Computed values

Ru(acac)2(CO)2 adsorbed on Ru(10-15) precovered with 8.9 H per nm², 1.69 nm² cell, acac: acetylacetonate by rev-vdW-DF2 => minimum Ru-Ru bond length between adsorbate and surface 3.01 angstrom, shortest interfacial O–Ru bond, adsorbate O to surface Ru 2.00 angstrom, shortest interfacial C–Ru bond, adsorbate C to surface Ru 1.88 angstrom, r_max(C–C), adsorbate-internal bonds 1.51 angstrom, longest ruthenium-oxygen bond length in the adsorbate 2.13 angstrom, longest carbon-oxygen bond length in the adsorbate 1.38 angstrom